compound; symmetry; system; theory; total magnetic moment per atom [Bohr magnetons per atom]; measured
Ti5Cu6Al; Immm, #71; -; optB88-vdW; 0.33; -
Y6IrO12; R-3; +1.5% uniaxial strain along [0001]; optPBE-vdW; 0.16; -
CuMn2InTe4; I-42m, #121; -; r2SCAN+rVV10; 0.00; -
MnNiGe; P6_3/mmc, #194; -; HISS; 1.36; -
MoCoPt2; Pmm2, #25; spins parallel; HSE06; 0.62; -
Mn3Si; Pm-3n, #223; -; HSE06; 3.00; -
WMoIr2Co4; Amm2; -; HSE06; 0.80; -
HfFe2B2; I4/mmm, #139; +1.5% biaxial strain in the (001) plane; PBEsol+SOC; 0.00; -
TiPt2CoGe2; P-6m2, #187; -; BLYP; 0.14; -
CoPt; Pnma, #62; -; PBEsol; 1.15; CoPt (tetragonal, P4/mmm): saturation moment per atom = 1.18 μB
GdSH; P4/nmm, #129; -; HSE06+SOC; 2.32; -
CoNi4Al5; P3m1, #156; at 2 GPa; LDA; 0.09; -
CrO; P42/mmc; on the lattice of CuO; PBEsol+SOC; 1.52; -
LaNiNb2O7F; P4/mmm, #123; -; MS-PBEl; 0.17; -
MnB2; P6/mmm; on the lattice of NbB2; LDA; 0.81; unstrained MnB2 (P6/mmm): saturation moment per atom = 0.19 μB (per Mn atom, corrected for Mn3B4 impurity)
Fe9Se10; P-1, #2; -; MVS; 1.81; -